DFT results

compound & case & functional & remark & result \\
\hline
vacant O site near the interface of SiO₂ on the (001) surface of Si₀.₇₅Ge₀.₂₅ strained to Si & 0.1 Å into the amorphous SiO2 from interface 1, total charge 0, reaction: Si-Si + H2 → Si-H + H-Si & r2SCAN+rVV10 & one path at one site in one model; not checked against measurements & forward energy barrier 2.17 eV; reverse barrier 2.67 eV; reaction energy -0.49 eV \\
α-cristobalite SiO₂(101) with 4.9 Q³ silanols/nm² & O atom (in C9H17HfN2O3; bonded to C and O) of the adsorbed product of the step O-Hf(C5H5)(NMe2)2* + O3 → O-Hf(NMe2)2(C5H5O3)* (earlier: HfCp(NMe2)3 binds at O-H and loses NMe2 as HNMe2), at a coverage of 0.61/nm² & PBEsol ΔSCF on r2SCAN+rVV10 geometries & its lab check passed, but had no case like this; the product may have lower forms; less sure, as electrons probably drifted into a level that the hole pulls down & EB(O 1s) (adsorbate-free surface E_vac = 0, calibrated to one experimental line) 538.92 eV; ΔEB(O 1s) relative to the substrate line 0.98 eV \\